crystal & case & theory & remark & result \\
\hline
amorphous Al₂O₃ surface with an OH density of 7.2 nm⁻² & reaction O-H* + AlMe3 → O-AlMe2* + CH4 (AlMe3 = trimethylaluminium) at a full inhibitor layer of bis(dimethylamino)dimethylsilane (bound by SiMe2(NMe2)2 + H* → SiC4H12N* + C2H7N; 1.8 per nm²), less one molecule per cell,, 1.11 nm² supercell, gas pressure 10 Pa & transition-state theory on optB88-vdW//r2SCAN+rVV10 & not checked against measurements; one patch of a glass that a learned potential made; the slab has a lower form; with estimated vibrations & log10 of the net turnover frequency in s⁻¹ at 150 °C, neglecting competing reactions 3.6; log10 of the net turnover frequency in s⁻¹ at 250 °C, neglecting competing reactions 4.4; log10 of the net turnover frequency in s⁻¹ at 350 °C, neglecting competing reactions 4.4 \\
interstitial H in amorphous InGaZnO4 & mean over samples & HISS + transition-state theory with r2SCAN prefactors & a learned potential made the glass; the activation energy is too high, to judge by measurements & E_a from an Arrhenius fit of the defect diffusivity over 100–400 °C, charge state +1 1.40 eV \\